Calculated properties

When an In atom (neighbours O at 2.05, 2.06, 2.10 and 2.11 Å; nearest metal Zn at 3.07 Å; 2.53 Å from the defect) at an O vacancy (charge +2; the missing O was bonded to 1 In, 1 Ga and 1 Zn; nearest metals Ga at 2.1 Å, In at 2.5 Å, Zn at 2.5 Å, In at 3.3 Å and Ga at 3.4 Å) in a-InGaZnO4 (low density, 4.75 g/cc) is calculated with HSE06 ΔSCF on r2SCAN geometries (remark: not checked against measurements; a learned potential made the glass; without the cell's charged background, about 0.2 eV higher per unit of positive charge), the In 3d binding energy relative to the average for indium in the defect-free film is 0.93 eV.